* monoclinic La<sub>5</sub>YN<sub>6</sub> [C2/m]: r2SCAN meta-GGA effective electron mass at 2° to the [101] direction 0.24 m_0, electron m* (∥ b) 0.25 m_0, effective electron mass at 2° to the [10−1] direction 0.30 m_0
* monoclinic In<sub>3</sub>SbS<sub>6</sub> [P2<sub>1</sub>/m]: r²SCAN+rVV10 electron m* (∥ b) 0.33 m_0, electron effective mass in a direction tilted 2 degrees from the a axis 0.53 m_0, electron effective mass along a direction 2° from the reciprocal axis c* 1.5 m_0
* monoclinic K<sub>3</sub>Sr<sub>2</sub>RhO<sub>6</sub> [C2/m]: r2SCAN meta-GGA a-axis electron effective mass 3.5 m_0, electron m* (∥ b) 31 m_0
* monoclinic ZrO2 [P21/c]: r2SCAN meta-GGA conduction-band effective mass 6° off the bc-plane normal 1.1 m_0, electron m* (∥ b) 1.5 m_0, effective mass of electrons at an angle of 6° to the crystallographic c axis 7.3 m_0